Computed values

Pt5SnSb (platinum tin antimonide) (P4/mmm, tetragonal), neutral V_Pt center (10-fold site), relative to the pure elements, supercell of 28 atoms / HSE06 (remark: doubtful: it includes the strain energy of another functional's geometry) / formation energy: 1.0 eV
intermetallic TiMo3 (Cmmm, orthorhombic), neutral V_Mo center (next to 6 Mo and 2 Ti), supercell size: 36 atoms, chemical potential limit: Mo-rich / GGA-PBEsol / formation energy: 3.5 eV
intermetallic La3Ir7Cu2 (C2/m, monoclinic), neutral V_Ir center (7-fold site), relative to the pure elements, supercell of 36 atoms / GGA-PBEsol / formation energy: 1.7 eV
Sr2Pd4Sn3As (strontium palladium tin arsenide) (P-4m2, tetragonal), neutral Sn_Pd center (site 1 of 3), relative to the pure elements, supercell of 30 atoms / r²SCAN / formation energy: 1.0 eV
Hf6TiC5N2 (Cm, monoclinic), neutral V_Hf center (site 1 of 6), relative to the pure elements, supercell of 42 atoms / r²SCAN+rVV10 (remark: doubtful: it includes the strain energy of another functional's geometry) / formation energy: 8.0 eV
AuCu4Sn (F-43m), neutral Au vacancy, 24-atom cell, from the pure elements / HSE06 (remark: doubtful: it includes the strain energy of another functional's geometry) / formation energy: 0.8 eV
In8PAs6Sb (Fmm2, orthorhombic), neutral V_In center (next to 3 As and 1 Sb), relative to the pure elements, supercell of 32 atoms / r²SCAN+D3(BJ)-ATM (remark: doubtful) / formation energy: 3.3 eV
intermetallic TiRu3Al2 (P4/mmm, tetragonal), neutral V_Ru center (next to 8 Al), relative to the pure elements, supercell of 24 atoms / HSE06 (remark: doubtful: it includes the strain energy of another functional's geometry) / formation energy: 1.7 eV
intermetallic Fe2Pt3Ni3 (Pmmm, orthorhombic), neutral V_Ni center (site 3 of 3), relative to the pure elements, supercell of 32 atoms / r²SCAN+rVV10 (remark: doubtful: it includes the strain energy of another functional's geometry) / formation energy: 1.5 eV
Ba2MgPd4Sb3 (P-4m2), neutral B interstitial, 30-atom cell, from the pure elements / r²SCAN+SOC (remark: doubtful: it includes the strain energy of another functional's geometry) / formation energy: 2.3 eV
Ge8SSe6Te (P1), neutral Te interstitial, 32-atom cell, from the pure elements / PET-OMat-S (machine-learned potential) / formation energy: 1.9 eV
KBa2BiO (potassium barium bismuth oxide) (P4/mmm, tetragonal), neutral V_K center, relative to the pure elements, supercell of 40 atoms / GGA-PBEsol / formation energy: 1.4 eV